First-principles data

According to r2SCAN0, Cu2 Mn1 S3 Se1 Si1 (Cm, No. 8) (under 7.5 GPa pressure) has a magnetization M of 0.62 μB per atom.
According to rVV10, C14H14Cl2CdN2O (P-1, No. 2) (remark: doubtful) has a directionally averaged hole effective mass (harmonic mean) of 2.368 mₑ.
According to PBEsol+DMFT, Co1 Ga6 La1 (P4/mmm, No. 123) has a maximum long-time d-shell magnetic moment in the paramagnetic phase of 0.154 Bohr magnetons, a largest instantaneous d-shell magnetic moment of 1.356 Bohr magnetons and a QP mass enhancement of 1.158.
According to BLYP+D3, F6 K2 La1 Na1 (P4/mbm, No. 127) has a formation energy of -3.63 eV per atom.